Calculations on the reaction Ru(tmm)(CO)3 → Ru(tmm)(CO)2* + CO (Ru(tmm)(CO)3 = tricarbonyl(trimethylenemethane)ruthenium) at a full inhibitor layer of (3-aminopropyl)triethoxysilane (bound by APTES + H* → SiC7H18NO2* + C2H6O; 1.4 per nm²) on amorphous SiO2 with 4.1 OH per nm² (1.45 nm² cell) with optB88-vdW//r2SCAN+rVV10 (remark: not checked against measurements; one patch of a glass that a learned potential made; other bonds change too; the slab has a lower form) yield a reaction energy (from the separated reactants to the adsorbed products) of 0.84 eV and a reaction energy (from the separated reactants to the separated products) of 0.99 eV.
Calculations on the reaction MoO2Cl2 → MoO2Cl* + Cl* at a full inhibitor layer of (diethylamino)trimethylsilane (bound by SiMe3(NEt2) → C4H10N* + SiC3H9*; 1.3 per nm²) on bare molybdenum(110) (surface cell area 1.54 nm²) with optB88-vdW//r2SCAN+rVV10 (remark: not checked against measurements; the inhibitors move aside, over an unknown barrier) yield a reaction energy (from the separated reactants to the adsorbed products) of -3.99 eV.
With r2SCAN+rVV10//rev-vdW-DF2, we obtain for the reaction W(C2H5)F3* → W(C2H5)F2* + F* on W(110) (remark: this method puts whole depositions too far uphill) a reaction energy (each species adsorbed separately) of -0.15 eV.
With rev-vdW-DF2, we obtain for cyclo[C(CCH$_2$)CHCHCHCH]_ads → cyclo[C(CCH)CHCHCHCH]_ads + H_ads at the Al/Ir-terminated IrAl(110) surface (remark: not checked against measurements) a reaction energy (each species adsorbed separately) of -0.01 eV.
With r2SCAN+rVV10, we obtain for the reaction [C2H3O2]* + Ru(C6H6)(chd) → [C2H3O2]Ru(C6H6)* + chd (Ru(C6H6)(chd) = (benzene)(1,3-cyclohexadiene)ruthenium) at a full inhibitor layer of acetic acid (bound by AcOH + NH2* → C2H3O2* + NH3; 4.3 per nm²), less one molecule per cell, on amorphous Si3N4 with 4.3 NH2 and 4.3 NH per nm² (1.16 nm² cell) (remark: not checked against measurements; its edge-sharing tetrahedra may be unusually reactive; one patch of a glass that a learned potential made; the slab has a lower form) a reaction energy (from the separated reactants to the separated products) of 2.34 eV.
With r2SCAN+rVV10, we obtain for the reaction Cl* + H* → HCl(g) (recombinative desorption) at neighbouring atoms of two dimers in one row (Ge-Cl and Ge-H) on otherwise H-passivated Ge(001)-(2×1) surface with the first atom dimerized with a single Sn atom (2.56 nm² supercell) (remark: not checked against measurements) a reaction energy (to the separated products) of 2.29 eV.
With optB88-vdW//rev-vdW-DF2, we obtain for (CH3)2NNH2(ads) → CH3N(CH3)NH(ads) + H(ads) on ε-TaN(10-11) (N termination) (remark: not checked against measurements) a reaction energy (each species adsorbed separately) of -1.44 eV.
With optB88-vdW//r2SCAN+rVV10, we obtain for the reaction Mo(NMe2)4 → C8H23MoN4* + H* (by C-H scission, on the surface's metal atoms; Mo(NMe2)4 = tetrakis(dimethylamido)molybdenum) at a full inhibitor layer of aniline (bound by aniline → C6H6N* + ½ H2; 4.5 per nm²), less one molecule per cell, on clean (100) surface of TiN (surface cell area 1.78 nm²) (remark: not checked against measurements; other bonds change too) a reaction energy (from the separated reactants to the adsorbed products) of 0.22 eV.
With RPBE//rev-vdW-DF2, we obtain for the reaction Rh(EtCp)(chd)* + O* → Rh(cyclo[CH2CHCHCHCHCH])(EtCp)* + OH* on Rh(211) (chd: 1,3-cyclohexadiene) (remark: this method puts whole depositions too far uphill; a bond is so stretched that an adsorbate may be little more than its pieces) a reaction energy (each species adsorbed separately) of -1.89 eV.
With optB88-vdW//rev-vdW-DF2, we obtain for the dissociation step *Rh(C$_2$H$_5$)F$_2$ → *RhF$_2$ + *C$_2$H$_5$ on the (110) facet of RhAl terminated by both Al and Rh (remark: this method puts whole depositions too far uphill) a reaction energy (each species adsorbed separately) of 0.42 eV.
Calculations on the etch step H(g) → H (on its neighbour Si), with the surface's Ge-Si parted (the first reaction of H• near the Ge-Si dimer bond of (*Si)2(*SiH)GeH) on Si0.5Ge0.5(100)-(2×1), with one H on each dimer atom (at a site where one Si atom starts bonded to H at 1.49, Ge at 2.38, Ge at 2.39, Ge at 2.44 Å, 1.22 nm² cell) with HSE06-D3(BJ)//r2SCAN+rVV10 with a CCSD(T) cluster correction (remark: not checked against measurements; one random arrangement of the alloy) yield a reaction energy (from the separated reactants to the product) of -1.12 eV.
With optB88-vdW//r2SCAN+rVV10, we obtain for the reaction butanal → C4H7O* + H* (as an enolate) on hydroxylated monoclinic ZrO$_2$($\bar{1}$11) facet bearing 4.5 bridging OH groups per square nanometer (surface cell area 1.33 nm²) (remark: not checked against measurements) a reaction energy (from the separated reactants to the adsorbed products) of -0.92 eV.
With optB88-vdW//rev-vdW-DF2, we obtain for the dissociation of adsorbed AlH(CH$_3$) into adsorbed Al(CH$_3$) and H on the Al/Ni-terminated NiAl(110) surface (remark: this method puts whole depositions too far uphill) a reaction energy (each species adsorbed separately) of -0.09 eV.
Calculations on the reaction CHC* → CH* + C* on Ni-terminated δ-Ni2Si(100) (axes b < a < c) with RPBE//rev-vdW-DF2 (remark: not checked against measurements) yield a reaction energy (each species adsorbed separately) of 1.00 eV.
With RPBE//r2SCAN+rVV10, we obtain for the etch step (*Si)3SiF + F2(g) → (*Si)2SiF2 + *SiF (F2 breaking the Si-Si back bond) on Si(111) with one H on each top Si atom (1.15 nm² supercell) (remark: not checked against measurements) a reaction energy (from the separated reactants to the product) of -5.71 eV.
With RPBE//rev-vdW-DF2, we obtain for the surface reaction Mo(HI)(NH)I$_2$(ads) → Mo(NH)I$_2$(ads) + HI(ads) on Mo/N-terminated β-Mo$_2$N(001) (remark: this method puts whole depositions too far uphill; a bond is so stretched that an adsorbate may be little more than its pieces; the program warned about an electronic state) a reaction energy (each species adsorbed separately) of -0.27 eV.
With rev-vdW-DF2, we obtain for the decomposition of surface-bound CF$_3$C(O)O to surface-bound CF$_3$CO and oxygen adatom on Ru(0001) (remark: not checked against measurements) a reaction energy (each species adsorbed separately) of -0.43 eV.
Calculations on Ir(CO)* → Ir* + CO* on the Ir(111) surface with optB88-vdW//rev-vdW-DF2 (remark: this method puts whole depositions too far uphill) yield a reaction energy (each species adsorbed separately) of 0.12 eV.
With r2SCAN+rVV10//rev-vdW-DF2, we obtain for dissociation of cyclic CH(SiH$_3$)CHCHCHCH* into (Cp)* + SiH$_3$* on Co/Si-terminated CoSi$_2$(110) (remark: not checked against measurements) a reaction energy (each species adsorbed separately) of -0.84 eV.
With r2SCAN+rVV10//rev-vdW-DF2, we obtain for the reaction HCl* → Cl* + H* on Al/Sc-terminated Al3Sc(111) (remark: not checked against measurements) a reaction energy (each species adsorbed separately) of -1.91 eV.
With optB88-vdW//rev-vdW-DF2, we obtain for SiCl$_4$* dissociation into SiCl$_3$* and Cl* on the Si-terminated (112) surface of tetragonal MoSi$_2$ with 7.3 preadsorbed N atoms per nm² (supercell area of 1.24 nm²) (remark: not checked against measurements; the surface itself rearranges; the layer rearranges into a lower form than its reference; the layer has a lower arrangement that the search missed; may include a further rebuilding of the surface) a reaction energy (each species adsorbed separately) of -0.96 eV.
With RPBE//rev-vdW-DF2, we obtain for *AlBrI → *AlI + *Br on Al$_3$Ta(110) (Al-terminated) (remark: this method puts whole depositions too far uphill; the surface itself rearranges) a reaction energy (each species adsorbed separately) of 0.42 eV.
Calculations on the reaction O-H* + Ru(EtCp)2 → O-Ru(EtCp)* + EtCpH (Ru(EtCp)2 = bis(ethylcyclopentadienyl)ruthenium) at a full inhibitor layer of acetylacetone (enol) (bound by Hacac + OH* → C5H7O2* + H2O; 3.3 per nm²), less one molecule per cell, on amorphous HfO$_2$ with 6.7 OH/nm² (surface cell area 1.19 nm²) with optB88-vdW//r2SCAN+rVV10 (remark: not checked against measurements; one patch of a glass that a learned potential made) yield a reaction energy (from the separated reactants to the adsorbed products) of 1.35 eV.
Calculations on the decomposition of adsorbed SiI$_2$N(C(CH$_3$)(NCH$_3$))(CH$_3$) to adsorbed SiIN(C(CH$_3$)(NCH$_3$))(CH$_3$) and an adsorbed iodine atom on the silicon-terminated (011) surface of IrSi (indexed with b < a < c) with r2SCAN+rVV10//rev-vdW-DF2 (remark: not checked against measurements) yield a reaction energy (each species adsorbed separately) of -0.93 eV.